formula; symmetry; case; functional; remark; result
Mg2SnTiO6; #123; -; HSE06; -; computed minimum direct energy gap 3.643 eV
Be2AsI; #156; -; PET-OMat-S+D3(BJ) (machine-learned potential); -; "Voigt–Reuss–Hill shear modulus 19.15 GPa; Young's modulus (Voigt–Reuss–Hill average) 49.04 GPa; stiffness matrix element C11 120.4 GPa; stiffness matrix element C12 47.96 GPa; stiffness matrix element C13 12.48 GPa; stiffness matrix element C33 32.06 GPa"
wurtzite AlN; P63mc; -0.8% biaxial strain in the (10-10) plane; PET-MAD-S 1.6 (machine-learned potential); -; "E_strain 1.670 meV per atom; mean in-plane stress σ_∥ (positive = tensile) -3.261 GPa"
W3Ni2; #123; -; vdW-DF-cx; -; DOS near E_F (about ±0.2 eV) 0.814 states/eV per atom
CdHgSTe; #156; -0.8% (0001) biaxial strain; HSE06; -; computed band gap E_g 0.0 eV
ordered Ta1.5Nb1.5Sn; #25; -; MACE-MPA-0 (machine-learned potential); -; "Voigt–Reuss–Hill shear modulus 64.85 GPa; Young's modulus (Voigt–Reuss–Hill average) 171.2 GPa"
Hg2Ca2AsSb; #99; -; PBEsol; -; V/N 29 Å³/atom
NiAg; #166; 1.5 GPa; PET-OMat-S (machine-learned potential); -; lowest zone-center optical phonon frequency (negative if imaginary) 110.1 cm^-1
ZrTaCN; #123; -; optB88-vdW; -; "DOS near E_F (about ±0.2 eV) 0.337 states/eV per atom; average electron speed at the Fermi level 8.550 10⁵ m/s"
ordered Al0.5Ga0.5F3; #148; -; HSE06@PBE; -; computed band gap E_g 8.1 eV
AlB5N3P3; #5; -; GFN1-xTB (tight binding); doubtful; direction-averaged hole mass m_h (harmonic mean) 0.708 mₑ
Cd2Zn3S3Se2; #160; +1.6% (0001) biaxial strain; Stillinger-Weber (force field); -; V/N 24 Å³/atom
MnZrO3; #161; -; r2SCAN; -; net spin moment 0.0 μB/atom
Mn5Si3; #193; -; PBEsol; -; DOS near E_F (about ±0.4 eV) 1.172 states/eV per atom
sodium hydrosulfide (NaHS); #11; +3.6% shear, axes [001] and [010]; PBEsol; -; "average nearest-neighbor distance 1.766 Å; minimum distance from S to its nearest neighbors 1.366 Å; longest S–X distance (X = first-shell neighbor) 1.366 Å"
Bi2RuAlO6; #148; -; RPBE; -; net spin moment 0.1 μB/atom
VNbO4; #65; -2% (100) biaxial strain; PBE; -; "cell parameter a 6.670 Å; lattice constant b 6.596 Å; unit-cell parameter c 2.942 Å; crystallographic density D_x 5.333 g cm⁻³; average nearest-neighbor distance 1.968 Å; minimum distance from V to its nearest neighbors 1.951 Å"
ordered TiGe0.25Si1.75; #5; +2.4% [001] uniaxial strain; PBE; -; V/N 15 Å³/atom
ordered HgSe0.2Te0.8; #82; -; Stillinger-Weber (force field); -; "Voigt–Reuss–Hill shear modulus 15.12 GPa; Young's modulus (Voigt–Reuss–Hill average) 40.69 GPa; stiffness matrix element C11 61.62 GPa; stiffness matrix element C12 33.90 GPa; stiffness matrix element C13 36.49 GPa; stiffness matrix element C33 59.10 GPa"
In2AsSb; P-4m2; -; PBEsol; without LO-TO splitting; ω_max(Γ) 196 cm^-1
InB3N4; #44; -; PBE+D3(BJ); -; V/N 11 Å³/atom
Cd5ZnSSe5; Pm; -; SevenNet-l3i5 (machine-learned potential); -; bulk modulus B 47 GPa
Th3B2C3; #10; -1% [001] uniaxial strain; r2SCAN; -; V/N 16 Å³/atom
SbVCl4I4; #47; -; r2SCAN+rVV10; -; "DOS near E_F (about ±0.2 eV) 0.257 states/eV per atom; spin polarization near E_F 8.29 %; highest spin moment of any atom 1.178 μ_B"